DFT results

PBEsol run on LaBiO3 (space group P2_1/c, no. 14), neutral La vacancy, 40-atom cell finished: mean outward shift of the defect site's first shell of neighbours = 0.478 Å, largest shift of a host atom = 0.870 Å
r2SCAN run on Ir2AuZn4 (space group Cmmm, no. 65), neutral Au vacancy, 28-atom cell finished: mean outward shift of the defect site's first shell of neighbours = -0.076 Å, largest shift of a host atom = 0.134 Å
r2SCAN run on Ta6NbVC4 (space group P3m1, no. 156), neutral vanadium-on-Nb antisite defect, 48-atom cell finished: mean outward shift of the defect site's first shell of neighbours = -0.049 Å, largest shift of a host atom = 0.051 Å
r2SCAN run on CaMg2LaAg4 (space group R-3m, no. 166), neutral Ca vacancy, 32-atom cell finished: mean outward shift of the defect site's first shell of neighbours = -0.610 Å, largest shift of a host atom = 1.170 Å
r2SCAN run on Mg3Y3RhCuZn (space group P3, no. 143), neutral Y vacancy, 27-atom cell finished: mean outward shift of the defect site's first shell of neighbours = -0.050 Å, largest shift of a host atom = 0.411 Å
HSE06 run on SnSiGe2 (space group Cm, no. 8), neutral Ge-on-Si antisite defect (site 2 of 4), 32-atom cell finished: mean outward shift of the defect site's first shell of neighbours = 0.040 Å, largest shift of a host atom = 0.054 Å
HSE06 run on Pb2HfSnO6 (space group R3, no. 146), neutral Pb vacancy (site 1 of 2), 30-atom cell finished: mean outward shift of the defect site's first shell of neighbours = 0.087 Å, largest shift of a host atom = 0.571 Å
r2SCAN run on LaAgAl4Ge2 (space group R-3m), neutral Ge vacancy, 32-atom cell finished: mean outward shift of the defect site's first shell of neighbours = -0.219 Å, largest shift of a host atom = 0.598 Å
r2SCAN+D3(BJ) run on Y2CI2 (space group R-3m, no. 166), neutral C-on-I antisite defect, 35-atom cell finished: mean outward shift of the defect site's first shell of neighbours = 0.107 Å, largest shift of a host atom = 0.613 Å
r2SCAN run on Sc2Pt4AlSi3 (space group P-4m2, no. 115), neutral Si-on-Sc antisite defect, 40-atom cell finished: mean outward shift of the defect site's first shell of neighbours = 0.009 Å, largest shift of a host atom = 0.132 Å
r2SCAN run on CdAl2SnO6 (space group R3), neutral Sn vacancy, 40-atom cell finished: mean outward shift of the defect site's first shell of neighbours = 0.163 Å, largest shift of a host atom = 0.265 Å
PBEsol run on Ba3CaAu (space group Pm-3m), neutral Ca vacancy, 35-atom cell finished: mean outward shift of the defect site's first shell of neighbours = 0.077 Å, largest shift of a host atom = 0.082 Å
r2SCAN run on Rb2NaTlF6 (space group Fm-3m, no. 225), neutral Tl-on-Rb antisite defect, 40-atom cell finished: mean outward shift of the defect site's first shell of neighbours = 0.002 Å, largest shift of a host atom = 0.005 Å
r2SCAN run on Ca2Rh3PtSn4 (space group P-4m2, no. 115), neutral Pt-on-Rh antisite defect (4-fold site), 30-atom cell finished: mean outward shift of the defect site's first shell of neighbours = 0.034 Å, largest shift of a host atom = 0.036 Å
PBEsol run on Au4InSi (space group P-1), neutral Au vacancy (site 4 of 4), 36-atom cell (remark: doubtful: the result may have an error that comes from the set-up or the analysis) finished: mean outward shift of the defect site's first shell of neighbours = -0.080 Å
r2SCAN run on CoPtNiSi6 (space group P3m1), neutral Pt vacancy, 36-atom cell finished: mean outward shift of the defect site's first shell of neighbours = -0.217 Å, largest shift of a host atom = 0.297 Å
r2SCAN run on Sc2HfZn6 (space group P6/mmm, no. 191), neutral Hf-on-Sc antisite defect, 27-atom cell finished: mean outward shift of the defect site's first shell of neighbours = -0.017 Å, largest shift of a host atom = 0.029 Å
r2SCAN run on Cd3Zn4O7 (space group Cm, no. 8), neutral Cd vacancy (site 1 of 3), 28-atom cell finished: mean outward shift of the defect site's first shell of neighbours = 0.176 Å, largest shift of a host atom = 0.222 Å
r2SCAN run on B4PAs2Sb (space group R3m, no. 160), neutral Sb-on-P antisite defect, 32-atom cell finished: mean outward shift of the defect site's first shell of neighbours = 0.170 Å, largest shift of a host atom = 0.229 Å
r2SCAN run on Ta4Cr3 (space group P6/mmm, no. 191), neutral Ta vacancy (14-fold site), 28-atom cell finished: mean outward shift of the defect site's first shell of neighbours = -0.035 Å, largest shift of a host atom = 0.407 Å
r2SCAN run on Mg4RhNi (space group P4/mmm), neutral Ni vacancy, 24-atom cell finished: mean outward shift of the defect site's first shell of neighbours = 0.001 Å, largest shift of a host atom = 0.028 Å
r2SCAN run on In4GaAlP6 (space group P3m1), neutral In vacancy (site 1 of 4), 48-atom cell finished: mean outward shift of the defect site's first shell of neighbours = -0.226 Å, largest shift of a host atom = 0.270 Å
r2SCAN run on ZrMoSi4C6 (space group Pmm2, no. 25), neutral C-on-Si antisite defect (site 3 of 4), 48-atom cell finished: mean outward shift of the defect site's first shell of neighbours = -0.230 Å, largest shift of a host atom = 0.295 Å
r2SCAN run on CaMn2NAs (space group Cmcm, no. 63), neutral As vacancy, 30-atom cell finished: mean outward shift of the defect site's first shell of neighbours = -0.172 Å, largest shift of a host atom = 0.250 Å